Crystal	Case	Functional	Remark	Result
amorphous HfO$_2$ with 6.7 OH/nm²	reaction C4H11O3Si* + H* → C4H10 + H2O3Si* at a full inhibitor layer of butyltrihydroxysilane (bound by Si(nBu)(OH)3 + OH* → SiC4H11O3* + H2O; 4.2 per nm²), 1.19 nm² of surface per supercell	transition-state theory on ωB97M-V//r2SCAN+rVV10	r2SCAN+rVV10 missed its lab check on layers' densities and losses; a higher saddle may lie on the way; one patch of a glass that a learned potential made; other bonds change too; the loss may only thin the layer; with estimated vibrations	log10 of the net rate per site in s⁻¹ at 150 °C, ignoring competing reactions -24.6; log10 of the net rate per site in s⁻¹ at 250 °C, ignoring competing reactions -17.4; log10 of the net rate per site in s⁻¹ at 350 °C, ignoring competing reactions -12.5; log10 of the net rate per site in s⁻¹ at 450 °C, ignoring competing reactions -8.9
Si$_{0.5}$Ge$_{0.5}$(100)-(2×1) with the dangling bond of each dimer atom saturated by one H	reaction Ge-H* + SiCl4 → Ge-Cl* + SiHCl3, 1.22 nm² slab cell, gas phase at 10 Pa	transition-state theory on ωB97M-V//r2SCAN+rVV10	r2SCAN+rVV10 missed its lab check on sticking probabilities; one random arrangement of the alloy	log10 of the net rate per site in s⁻¹ at 150 °C, ignoring competing reactions -15.9; log10 of the net rate per site in s⁻¹ at 250 °C, ignoring competing reactions -12.8; log10 of the net rate per site in s⁻¹ at 350 °C, ignoring competing reactions -10.6; log10 of the net rate per site in s⁻¹ at 450 °C, ignoring competing reactions -9.0
Ru (0001), bare	reaction CCTBA → C12H9Co2O6* + H* (by C-H scission; CCTBA = dicobalt hexacarbonyl tert-butylacetylene) at a full inhibitor layer of aniline (bound by aniline → C6H6N* + ½ H2; 1.9 per nm²), less one molecule per cell,, 1.57 nm² slab cell, gas phase at 10 Pa	transition-state theory on rev-vdW-DF2//r2SCAN+rVV10	not checked against measurements; with estimated vibrations	log10 of the net rate per site in s⁻¹ at 150 °C, ignoring competing reactions 4.1; log10 of the net rate per site in s⁻¹ at 250 °C, ignoring competing reactions 4.1; log10 of the net rate per site in s⁻¹ at 350 °C, ignoring competing reactions 4.0
Si(100)-(2×1), with one NH2 and one H on each dimer, and every NH2 on the same side of the row	reaction N-H* + HfCp(NMe2)3 → N-Hf(C5H5)(NMe2)2* + HNMe2 (HfCp(NMe2)3 = (cyclopentadienyl)tris(dimethylamido)hafnium), 1.18 nm² cell, gas at 10 Pa	transition-state theory on ωB97M-V//r2SCAN+rVV10	r2SCAN+rVV10 missed its lab check on sticking probabilities	log10 of the net rate per site in s⁻¹ at 150 °C, ignoring competing reactions -1.8; log10 of the net rate per site in s⁻¹ at 250 °C, ignoring competing reactions -2.4; log10 of the net rate per site in s⁻¹ at 350 °C, ignoring competing reactions -2.8; log10 of the net rate per site in s⁻¹ at 450 °C, ignoring competing reactions -3.1
W (110), bare	reaction C5H7N2* + H2 → IMe + H* at a full inhibitor layer of 1,3-dimethylimidazol-2-ylidene (bound by IMe → C5H7N2* + ½ H2; 3.4 per nm²), 1.48 nm² slab cell, gas phase at 10 Pa	transition-state theory on optB88-vdW//r2SCAN+rVV10	r2SCAN+rVV10 missed its lab check on layers' densities and losses; the saddle may be that of another motion	activation energy of the reaction from the adsorbed state, from the local Arrhenius slope at 250 °C 0.45 eV; log10 of the rate constant from the adsorbed state in s⁻¹ at 250 °C 5.8; log10 of the back-reaction rate constant in s⁻¹ at 250 °C 7.4; decadic logarithm of the reaction probability per incident molecule at 250 °C -12.2
Cu (111), bare	reaction [C3H2N2]H* + Ru(EtCp)2 → [C3H2N2]Ru(EtCp)* + EtCpH (Ru(EtCp)2 = bis(ethylcyclopentadienyl)ruthenium) at a full inhibitor layer of imidazole (bound by imidazole → C3H3N2* + ½ H2; 6.1 per nm²), less one molecule per cell,, 1.48 nm² slab cell, gas phase at 10 Pa	transition-state theory on r2SCAN+rVV10	not checked against measurements; a higher saddle may lie on the way; a spectator ligand has slipped on or left its metal; an unconfirmed saddle; with estimated vibrations	log10 of the prefactor of the reaction from the adsorbed state in s⁻¹ at 250 °C 13.9; log10 of the rate constant from the adsorbed state in s⁻¹ at 250 °C -20.6
amorphous SiO$_2$ with 4.1 OH/nm²	reaction O-[C3H9Si]* + Al(iBu)3 → O-Al(iBu)2* + [C3H9Si]iBu (Al(iBu)3 = triisobutylaluminium) at a full inhibitor layer of (dimethylamino)trimethylsilane (bound by SiMe3(NMe2) + H* → SiC3H9* + C2H7N; 2.8 per nm²), less one molecule per cell,, 1.45 nm² slab cell, gas phase at 10 Pa	transition-state theory on rev-vdW-DF2//r2SCAN+rVV10	not checked against measurements; includes a rearrangement of the surface; one patch of a glass that a learned potential made; the slab has a lower form; with estimated vibrations	log10 of the net rate per site in s⁻¹ at 150 °C, ignoring competing reactions -23.0; log10 of the net rate per site in s⁻¹ at 250 °C, ignoring competing reactions -19.3; log10 of the net rate per site in s⁻¹ at 350 °C, ignoring competing reactions -16.8
β-Si3N4(0001) with 6.0 Si-H and 6.0 NH per nm²	reaction Ru(dmbd)(CO)3 → Ru(dmbd)(CO)2* + CO (Ru(dmbd)(CO)3 = tricarbonyl(2,3-dimethylbutadiene)ruthenium), 1.50 nm² cell, gas at 10 Pa	transition-state theory on ωB97M-V//r2SCAN+rVV10	r2SCAN+rVV10 missed its lab check on sticking probabilities	activation energy of the reaction from the adsorbed state, from the local Arrhenius slope at 250 °C 2.26 eV; log10 of the rate constant from the adsorbed state in s⁻¹ at 250 °C -7.5; log10 of the back-reaction rate constant in s⁻¹ at 250 °C 6.9; decadic logarithm of the reaction probability per incident molecule at 250 °C -19.9
model native oxide of Mo: a-MoO$_3$, 4.1 OH nm⁻²	reaction C6H11O* + H2O → C6H12O + OH* at a full inhibitor layer of 3-hexyne (bound by hexyne + H* → C6H11*; 2.7 per nm²), 1.46 nm² of surface per supercell	HSE06-D3(BJ)//r2SCAN+rVV10	r2SCAN+rVV10 missed its lab check on layers' densities and losses; one patch of a glass that a learned potential made; the reference surface relaxed to a lower form	reaction energy from the separated reactants to the adsorbed products -0.14 eV; reaction energy to the fully separated products, referenced to the separated reactants 0.57 eV; ΔE$_{des}$ (gaseous product) 0.72 eV
amorphous Al2O3 with 7.2 OH per nm²	H2 adsorbed on a full inhibitor layer of butyl(dimethylamino)dimethylsilane (bound by SiMe2(nBu)(NMe2) + H* → SiC6H15* + C2H7N; 2.7 per nm²), 1.11 nm² cell	r2SCAN+rVV10	this method missed its lab check on layers' densities and losses; one patch of a glass that a learned potential made; the slab has a lower form	energy change on adsorption of the intact molecule (negative if bound) -0.09 eV
a-WO$_3$ with 4.1 OH/nm² (W native oxide model)	reaction C6H11O* + H* → C6H12O at a full inhibitor layer of 3-hexyne (bound by hexyne + H* → C6H11*; 2.7 per nm²), 1.46 nm² of surface per supercell	transition-state theory on r2SCAN+rVV10	this method missed its lab check on layers' densities and losses; one patch of a glass that a learned potential made	Arrhenius activation energy for the forward reaction (250 °C) 1.74 eV; log10 of the forward-reaction A-factor (in 1/s) at 250 °C 12.6; lg(k$_{forward}$/s⁻¹) at 250 °C -4.2; log10 of the back-reaction rate constant in s⁻¹ at 250 °C 1.2; E$_a$ for desorption of the gaseous product (Arrhenius, 250 °C) 1.47 eV; log10(A$_{des}$ / s⁻¹) for the gaseous product at 250 °C 19.3
bare W-terminated (0001) WC	reaction Ru(tmm)(CO)3 → C7H5O3Ru* + H* (by C-H scission; Ru(tmm)(CO)3 = tricarbonyl(trimethylenemethane)ruthenium) at a full inhibitor layer of aniline (bound by aniline → C6H6N* + ½ H2; 3.4 per nm²), less one molecule per cell,, 0.88 nm² of surface per supercell	r2SCAN+rVV10	the layer has a lower form	Bader atomic charge of the C atom taking part in the reaction, at the transition state -0.57 e; Bader atomic charge of the H atom taking part in the reaction, at the transition state -0.18 e
hydroxylated wurtzite ZnO(0001), with 5.6 bridging OH per nm²	reaction SiMe3(NMe2) → SiMe3* + NMe2* (SiMe3(NMe2) = (dimethylamino)trimethylsilane), 1.08 nm² cell, gas at 10 Pa	transition-state theory on r2SCAN+rVV10	this method missed its lab check on sticking probabilities; a lower path may exist; an unconfirmed saddle; includes a rearrangement of the surface; the polar slab has an unscreened field; the saddle may be that of another motion; with estimated vibrations	activation energy of the reaction from the adsorbed state, from the local Arrhenius slope at 250 °C 0.67 eV; log10 of the rate constant from the adsorbed state in s⁻¹ at 250 °C 5.2; log10 of the forward rate per site in s⁻¹ at 250 °C, ignoring the reverse reaction -0.9
bare ruthenium(0001) versus amorphous HfO$_2$, OH coverage 6.7 nm⁻²	initial uptake of tetrakis(ethylmethylamido)hafnium with no inhibitor, under 10 Pa of precursor	transition-state theory on r2SCAN+rVV10 (no better than guessing on published processes)	this method missed its lab check on sticking probabilities; first steps on ideal surfaces, not a film's selectivity; one patch of a glass that a learned potential made; this approach missed its lab check on selectivity; uptake on HfO2 may be too high; uptake on Ru(0001) may be too high	log10 of the ratio of the uptake rate on Ru(0001) to that on HfO$_2$ at 150 °C 0.0; log10 of the ratio of the uptake rate on Ru(0001) to that on HfO$_2$ at 250 °C 0.0; log10 of the ratio of the uptake rate on Ru(0001) to that on HfO$_2$ at 350 °C 0.0
TiN(111) terminated by a full O overlayer where the next N plane would sit, with one H per three O	tricarbonyl(trimethylenemethane)ruthenium adsorbed on a full inhibitor layer of 3-hexyne (bound by hexyne + H* → C6H11*; 3.1 per nm²), less one molecule per cell,, 1.62 nm² slab cell, gas phase at 10 Pa	transition-state theory on r2SCAN+rVV10	not checked against measurements; with estimated vibrations	log10 of the equilibrium fractional coverage of the molecular (non-dissociated) precursor state at 250 °C, ignoring its reactions -9.3
Mo(110) surface covered by half a monolayer of oxygen on triply coordinated sites in a (2×1) pattern	reaction [C4H9S]* + HfCl4 → Cl* + [C4H9S]HfCl3 at a full inhibitor layer of butanethiol (bound by BuSH → C4H9S* + ½ H2; 5.0 per nm²), 1.82 nm² of surface per supercell	optB88-vdW//r2SCAN+rVV10	not checked against measurements	reaction energy to the fully separated products, referenced to the separated reactants 1.14 eV
amorphous-like RuO$_2$ layer on Ru(0001) with 3.8 surface OH per nm² (modelling Ru's native oxide)	reaction O-H* + Ru(tmm)(CO)3 → O-Ru(CO)3(tmm·H)* (Ru(tmm)(CO)3 = tricarbonyl(trimethylenemethane)ruthenium) at a full inhibitor layer of bis(dimethylamino)dimethylsilane (bound by SiMe2(NMe2)2 + H* → SiC4H12N* + C2H7N; 1.9 per nm²), 1.57 nm² of surface per supercell	rev-vdW-DF2//r2SCAN+rVV10	not checked against measurements; from a constrained structure, not a true saddle; its electronic state is in doubt; one patch of a glass that a learned potential made; the true top may be higher	TS energy relative to separated reactants 1.32 eV; increase in TS energy caused by the inhibitor, relative to the uninhibited surface, each at its best site 1.21 eV
bare TiC(100) surface	reaction Ru(EtCp)2 → C14H17Ru* + H* (by C-H scission; Ru(EtCp)2 = bis(ethylcyclopentadienyl)ruthenium) at a full inhibitor layer of butanethiol (bound by BuSH → C4H9S* + H*; 2.5 per nm²), less one molecule per cell,, 1.21 nm² of surface per supercell	rev-vdW-DF2//r2SCAN+rVV10	not checked against measurements	reaction energy from the separated reactants to the adsorbed products 0.06 eV
hydroxylated monoclinic ZrO$_2$(-111) with 4.5 bridging OH nm⁻²	reaction O-H* + HfCl4 → O-HfCl3* + HCl at a full inhibitor layer of acetic acid (bound by AcOH + OH* → C2H3O2* + H2O; 4.5 per nm²), less one molecule per cell,, 1.33 nm² slab cell, gas phase at 10 Pa	transition-state theory on HSE06-D3(BJ)//r2SCAN+rVV10	not checked against measurements; with estimated vibrations	log10 of the net rate per site in s⁻¹ at 150 °C, ignoring competing reactions 1.7; log10 of the net rate per site in s⁻¹ at 250 °C, ignoring competing reactions 3.9; log10 of the net rate per site in s⁻¹ at 350 °C, ignoring competing reactions 4.1
wurtzite CoO(0001) with 5.7 bridging OH per nm² (a model of cobalt's native oxide)	MoCl5 adsorbed on a full inhibitor layer of aniline (bound by aniline + OH* → C6H6N* + H2O; 3.6 per nm²), less one molecule per cell,, 1.40 nm² cell	HSE06-D3(BJ)//r2SCAN+rVV10	not checked against measurements; includes a rearrangement of the surface; the reference layer relaxed to a lower form	energy change on adsorption of the intact molecule (negative if bound) -2.15 eV
Ta (110), bare	reaction Ru(tmm)(CO)3 → C7H5O3Ru* + H* (by C-H scission; Ru(tmm)(CO)3 = tricarbonyl(trimethylenemethane)ruthenium), 1.23 nm² slab cell, gas phase at 10 Pa	transition-state theory on optB88-vdW//r2SCAN+rVV10	r2SCAN+rVV10 missed its lab check on sticking probabilities	log10 of the back-reaction rate constant in s⁻¹ at 250 °C 2.3; decadic logarithm of the reaction probability per incident molecule at 250 °C 0.0
amorphous TiO$_2$ (4.1 OH/nm²) after the reaction Mo(C$_6$H$_6$)$_2$ → Mo(C$_6$H$_6$)* + C$_6$H$_6$	reaction Mo(C6H6)* + H2 → Mo(H2)* + C6H6 (with the co-reactant's H-H bond parted), 1.46 nm² of surface per supercell	HSE06-D3(BJ)//r2SCAN+rVV10	not checked against measurements; one patch of a glass that a learned potential made; the precursor's own reaction is doubtful	reaction energy to the fully separated products, referenced to the separated reactants 1.45 eV